Formula & Symmetry & Case & Functional & Remark & Result \\
\hline
Si & Fd-3m & Si-site Sb impurity at the 90-degree Shockley partial dislocation, Burgers vector 1/6⟨112⟩, line along ⟨110⟩, glide plane (111), core structure: glide set, with the double-period reconstruction, one defect per 15.4 Å of line & HSE06 on r2SCAN geometries & not checked against measurements & ground-state charge of the core-segregated defect with E_F at the middle of the band gap 1 e; equilibrium charge state q in the bulk for E_F = E_VBM + E_g/2 1 e \\
an extra Sr atom in amorphous Si3N4 & - & Fermi level at mid-gap & r2SCAN+rVV10 on r2SCAN geometries & not checked against measurements; a learned potential made the glass; no lower charge was tried; the guest binds to a flaw of the glass in some cells & equilibrium charge state 0.00 e \\
an extra La atom in amorphous Ta2O5 & - & Fermi level at mid-gap & DD-PBE0 on r2SCAN geometries & not checked against measurements; a learned potential made the glass & equilibrium charge state 3 e \\
aluminum interstitial in amorphous Al2SiO5 & - & ε_F = E_g/2, referenced to the VBM & PBEsol on r2SCAN geometries & not checked against measurements; a learned potential made the glass & equilibrium charge state 3 e \\
an extra Ru atom in amorphous Al3O3N & - & Fermi level at mid-gap & HSE06 on r2SCAN geometries & not checked against measurements; a learned potential made the glass & equilibrium charge state 2 e \\
an extra Na atom in amorphous SiOₓ with x = 1.5 & - & Fermi level at mid-gap & DD-PBE0 on r2SCAN geometries & not checked against measurements; the glass is a bond-switching model & equilibrium charge state 1 e \\
an extra Cu atom in amorphous Si2N2O & - & Fermi level at mid-gap & DD-PBE0 on r2SCAN geometries & not checked against measurements; a learned potential made the glass; the guest binds to a flaw of the glass in some cells & equilibrium charge state 1 e \\
C & Fd-3m & As on C's site at the Lomer edge dislocation, Burgers vector 1/2⟨110⟩, line along ⟨110⟩, glide plane (001), core structure: 5/7 ring, one defect per 10.1 Å of line & HSE06 on r2SCAN geometries & not checked against measurements; the crystal between the cell's cores is strongly sheared & ground-state charge of the core-segregated defect with E_F at the middle of the band gap 1 e; equilibrium charge state q in the bulk for E_F = E_VBM + E_g/2 1 e; charge transition level ε(+1/0) at the dislocation core, relative to the bulk VBM 2.80 eV; charge transition level ε(0/-1) at the dislocation core, relative to the bulk VBM 3.81 eV; +1/0 charge-state transition energy in the bulk crystal, away from the dislocation, referenced to the bulk valence band edge 5.06 eV \\
single Cs atom inserted into an organosilicate glass network (SiCOH) with a 2:3 ratio of methyl groups to Si atoms & - & ε_F = E_g/2, referenced to the VBM & PBEsol on r2SCAN geometries & not checked against measurements; the glass is a bond-switching model & equilibrium charge state 1 e \\
Ge & Fd-3m & Ge vacancy at the Lomer edge dislocation, Burgers vector 1/2⟨110⟩, line along ⟨110⟩, glide plane (001), core structure: 5/7 ring, one defect per 16.1 Å of line & HSE06 on r2SCAN geometries & not checked against measurements; an electronic state is unsure; the crystal between the cell's cores is strongly sheared & equilibrium charge state q at the dislocation core for E_F = E_VBM + 12% of E_g 0.00 e; lowest-formation-energy charge state in the bulk crystal, E_F − E_V = 12% of E_g 0.00 e; 0/-1 charge-state transition energy in the bulk crystal, away from the dislocation, referenced to the bulk valence band edge 0.23 eV; -1/-2 charge-state transition energy in the bulk crystal, away from the dislocation, referenced to the bulk valence band edge 0.34 eV; -2/-3 charge-state transition energy in the bulk crystal, away from the dislocation, referenced to the bulk valence band edge 0.56 eV \\
an extra Co atom in porous organosilicate glass (SiCOH) with two methyl groups to three Si & - & Fermi level at mid-gap & DD-PBE0 on r2SCAN geometries & not checked against measurements; the glass is a bond-switching model; a higher charge may be more stable & equilibrium charge state 1 e \\
an extra Bi atom in organosilicate glass (SiCOH) with one methyl group to each Si & - & Fermi level at mid-gap & HSE06 on r2SCAN geometries & not checked against measurements; the glass is a bond-switching model & equilibrium charge state 0.00 e \\
one additional Cu atom in normal-density a-SiO2 (bond-switching model) & - & ε_F = E_g/2, referenced to the VBM & PBEsol on r2SCAN geometries & not checked against measurements; the glass is a bond-switching model & equilibrium charge state 1 e \\
ruthenium interstitial in amorphous Ta3N5 & - & ε_F = E_g/2, referenced to the VBM & r²SCAN & not checked against measurements; a learned potential made the glass & equilibrium charge state 2 e \\
an extra Ru atom in organosilicate glass (SiCOH) with one methyl group to each Si & - & Fermi level at mid-gap & PBEsol on r2SCAN geometries & not checked against measurements; the glass is a bond-switching model; a higher charge may be more stable & equilibrium charge state 0.00 e \\
interstitial In atom in fluorinated silicate glass (SiOF) containing 7% F & - & ε_F = E_g/2, referenced to the VBM & r2SCAN+rVV10 on r2SCAN geometries & not checked against measurements; the glass is a bond-switching model & equilibrium charge state 1 e \\